First-principles data

Zr₂S₃Se (P3m1, No. 156) was studied in vdW-DF-C09, where its harmonic mean of the directional hole effective masses equals 0.296 m_0.
Within PBEsol, LiPdZn2 (Fm-3m) (at 5 GPa) is found to have an atomic volume of 13 Å3/atom.